Computed values

Compound  Space group  Case  Functional  Remark  Result
Si(100)-2×1 slab with the dangling bond of every dimer atom saturated by one H  -  reaction Si-H* + GaEt3 → Si-GaEt2* + C2H6 (ligand exchange on a hydrogen-ended surface), 1.18 nm² cell  r2SCAN+rVV10  not checked against measurements  activation barrier (from the adsorbed state) 0.90 eV; transition-state energy (relative to the separated reactants) 0.25 eV; reverse barrier (from the adsorbed products) 1.59 eV; overall barrier (largest rise from any state to a later one, desorption included) 0.90 eV
COOH(a) → CO(a) + OH(a) at the Al-terminated RuAl(100) surface  -  -  rev-vdW-DF2  -  C-O distance in the transition state (breaking bond) 1.77 Å; magnitude of the transition state's imaginary frequency (rigid slab) 125 cm-1; net Bader charge on the adsorbate in the transition state -1.96 e; zero-point correction to the forward barrier -0.08 eV
Rh  Fm-3m  F trapped at a vacancy, vacancies in equilibrium, under 1 bar of F2, if no compound forms  RPBE on rescaled r2SCAN geometries  not checked against measurements  log10 of the solubility in F atoms per host atom (100 °C) -20.5; log10 of the solubility in F atoms per host atom (400 °C) -12.3; log10 of the solubility in F atoms per host atom (800 °C) -8.5
methylated amorphous SiO₂ with 2.8 Si-CH₃/nm² and 1.4 OH/nm² (model of SiOCH)  -  reaction O-H* + MoOCl4 → O-MoOCl3* + HCl, 1.45 nm² cell  optB88-vdW//r2SCAN+rVV10  r2SCAN+rVV10 missed its lab check on barriers; one patch of a glass that a learned potential made; the slab may have a lower form  activation barrier (from the adsorbed state) 0.68 eV; transition-state energy (relative to the separated reactants) -0.18 eV
amorphous InGaZnO4 (cooled at 270 K/ps)  -  Zn atom (bonded to 4 O; 3.36 Å from the defect) at interstitial H (charge -1; as a hydroxyl; nearest metals Zn at 2.5 Å, In at 2.7 Å, Ga at 2.9 Å, In at 3.0 Å and In at 3.0 Å)  HSE06 on r2SCAN geometries  such values missed their lab check; a learned potential made the glass; it may ionize in a larger cell; metals trap two of the electrons, and in HSE06 such forms are almost never as stable as charge +1  quadrupole coupling C_Q of ⁶⁷Zn 18.0 MHz
an extra Ir atom in amorphous Ta4N5  -  relaxed from the largest voids, mean over sites  r2SCAN meta-GGA  a learned potential made the glass  Bader charge of Ir (at rest) -0.54 e; Bader volume of Ir (at rest) 19.9 Å³; magnetic moment of Ir (at rest) 0.0 μB; distance from Ir to its nearest atom (at rest) 2.08 Å
chlorinated monoclinic HfO₂(-111) holding 2.3 terminal Cl atoms and 6.9 bridging Cl atoms per nm²  -  etch step *HfCl3 + *O + HF(g) + HF(g) → *HfCl3-F + *O-H + HF(g) (HF splitting its H-F bond over HfCl3 and O, with a second HF as the proton's relay), 1.31 nm² cell  r2SCAN+rVV10  includes the strain of a crowded layer  Hf-F distance at the transition state (a bond that the reaction forms) 2.20 Å; F-H distance at the transition state (a bond that the reaction forms) 1.14 Å; O-H distance at the transition state (a bond that the reaction forms) 1.22 Å; F-H distance at the transition state (a bond that the reaction breaks, shorter of two) 1.14 Å; F-H distance at the transition state (a bond that the reaction breaks, longer of two) 1.17 Å; lower bound on the transition state's imaginary frequency 854 cm-1
3C-SiC  F-43m  Sr on C's site, charge +4, no free-carrier scattering, 1e20 defects/cm³  HSE06 (partly with r2SCAN force constants) + T-matrix and Boltzmann transport  the same calculation in r2SCAN missed its lab check on dopants that give free carriers; the defect's scattering is probably a little low; from a small supercell, whose images affect the defect strongly; rough, as an atom is too loosely held to be harmonic  lattice thermal conductivity at 200 K 197 W/(m K); lattice thermal conductivity at 400 K 137 W/(m K); lattice thermal conductivity at 600 K 106 W/(m K)